- La2CuGa in Amm2, No. 38: r2SCAN meta-GGA resistivity ρ at 300 K 82.4 μΩ cm
- K2AgAu in Cmcm, No. 63: r2SCAN meta-GGA resistivity ρ at 300 K 27.8 μΩ cm
- Ho3Pd4Ge4 in Immm, No. 71: r2SCAN meta-GGA resistivity ρ at 300 K 72.5 μΩ cm
- Hf3MoZn2 in P-3m1, No. 164: r2SCAN meta-GGA resistivity ρ at 300 K 50.7 μΩ cm
- PdCu8 in I4/mmm, No. 139: r2SCAN meta-GGA resistivity ρ at 300 K 2.4 μΩ cm
- Ti3Ni4Al2 in P-3m1, No. 164: DFT (PBEsol) resistivity ρ at 300 K 113.7 μΩ cm
- Zr3Rh3Ga in Cmcm: r2SCAN meta-GGA resistivity ρ at 300 K 64.5 μΩ cm
- Hf2ZrC3 in P-3m1, No. 164: r2SCAN meta-GGA resistivity ρ at 300 K 14.5 μΩ cm
- CaCu4Al8 in I4/mmm, No. 139: r2SCAN meta-GGA resistivity ρ at 300 K 10.3 μΩ cm
- TiIrSi in Pnma, No. 62: r2SCAN meta-GGA resistivity ρ at 300 K 157.5 μΩ cm
- CaAu2Si2 in I4/mmm, No. 139: r2SCAN meta-GGA resistivity ρ at 300 K 13.3 μΩ cm
- Sr3Mg7Ga4 in C2/m, No. 12: r2SCAN meta-GGA resistivity ρ at 300 K 37.9 μΩ cm